DFT results

Task: estimate the GGA-PBE result for the magnesium rhodium boride Mg₃Rh₅B₂ in P4/mbm.
Answer: E_form -0.56 eV/atom

Q: What does r2SCAN+rVV10 give for the tungsten oxide WO₃ in R3?
A: The E_form is -2.32 eV/atom.
Experiment gives WO3 (yellow, P21/c) a formation enthalpy of -200.8 kcal/mol (298 K).

Q: What does r²SCAN give for the Pa-U-Sn compound Pa₂USn in I4/mcm?
A: The E_form is -0.16 eV/atom.

Task: estimate the GGA-PBE result for the tungsten silicide WSi in I4₁/amd.
Answer: E_form 0.22 eV/atom

Q: What does GGA-PBEsol give for the copper molybdenum oxide Cu₃Mo₄O₁₂ in Im3̄?
A: The E_form is -1.60 eV/atom.

Task: estimate the r²SCAN result for the copper manganese fluoride CuMnF₆ in I4/mmm.
Answer: E_form -2.32 eV/atom

Q: What does GGA-PBE give for CsGaCl4 in I-42m?
A: The E_form is -1.58 eV/atom.

Task: estimate the r2SCAN+rVV10 result for the iron niobium oxide FeNbO₄ in I4̄m2.
Answer: E_form -2.39 eV/atom

Task: estimate the r²SCAN result for the La-Au compound LaAu₃ in Cmcm.
Answer: E_form -0.77 eV/atom

Q: What does r2SCAN+rVV10 give for CdP₈Te in Pc?
A: The E_form is -0.07 eV/atom.

Q: What does r²SCAN give for the strontium osmium silicide SrOs₂Si₂ in I4/mmm (no spin)?
A: The E_form is -0.53 eV/atom.

Task: estimate the r²SCAN result for Ni₃Sr₂Sb₂O₁₂ in C2/m.
Answer: E_form -1.78 eV/atom

Task: estimate the r²SCAN result for the calcium ytterbium oxide CaYbO₂ in R3̄m.
Answer: E_form -3.19 eV/atom

Task: estimate the r2SCAN+U result for NbVO₄H in Cc.
Answer: E_form -2.39 eV/atom

Task: estimate the HSE result for ZnInGaTe4 in I-4.
Answer: E_form -0.50 eV/atom

Q: What does r2SCAN+rVV10 give for AgCdUCl6 in P-1?
A: The E_form is -1.61 eV/atom.

Q: What does r2SCAN+rVV10 give for CdB₂O₄ in C2/c?
A: The E_form is -2.26 eV/atom.

Q: What does r²SCAN give for the cesium iron oxide CsFeO₂ in Pnma?
A: The E_form is -1.79 eV/atom.

Q: What does r²SCAN give for Bi₂TeS in P3m1?
A: The E_form is -0.28 eV/atom.

Task: estimate the r²SCAN result for CuNi2F6 in P42/mnm.
Answer: E_form -2.10 eV/atom

Q: What does r2SCAN+rVV10 give for the rubidium palladium bromide Rb₂PdBr₅ in P4/mmm?
A: The E_form is -1.22 eV/atom.

Q: What does r²SCAN give for the copper iron fluoride CuFeF₅ in P1̄?
A: The E_form is -2.24 eV/atom.

Task: estimate the r²SCAN result for Gd2O2(SO4) in C2/c.
Answer: E_form -2.90 eV/atom

Q: What does r²SCAN give for the Sc-Co-Al compound Sc₂Co₃Al in P6₃/mmc?
A: The E_form is -0.38 eV/atom.

Q: What does r²SCAN give for the Lu-Pt compound LuPt in Pnma?
A: The E_form is -1.38 eV/atom.
As measured, LuPt (Pnma) has a formation enthalpy of -236.8 kJ/mol (298 K, high temperature calorimetry).

Q: What does r2SCAN+rVV10 give for chalcopyrite BeSiAs₂?
A: The E_form is -0.30 eV/atom.

Q: What does r²SCAN give for half-Heusler BiNiY?
A: The E_form is -0.76 eV/atom.

Q: What does r²SCAN give for Y2Fe14Co3 in R-3m?
A: The E_form is -0.06 eV/atom.

Task: estimate the r²SCAN result for the lithium gadolinium ruthenium oxide LiGd₂RuO₆ in P2₁/c.
Answer: E_form -2.68 eV/atom

Task: estimate the r2SCAN+U result for Co₂B₂O₅ in C2.
Answer: E_form -1.95 eV/atom

Q: What does r2SCAN+U give for the rubidium copper manganese fluoride RbCuMnF₆ in I4̄m2?
A: The E_form is -2.55 eV/atom.

Task: estimate the GGA-PBE result for Zr2TaC3 in P-3m1.
Answer: E_form -0.80 eV/atom